DFT results

TiSi2 (Fddd, No. 70), migration of the I interstitial, ground state I on a Si site with the Si atom pushed out, axes a < b < c
functional: r2SCAN
remark: not checked against measurements; the small cell strains the interstitial, raising its energy; the small cell strains the saddle, raising its energy; one hop wasn't confirmed by a DFT saddle, so a barrier may be higher; by separate channels that join only at a higher energy
activation energy for migration in the (010) plane neglecting zero-point energy: 2.98 eV
energy barrier to diffusion parallel to the (010) plane including zero-point vibrational energy: 2.97 eV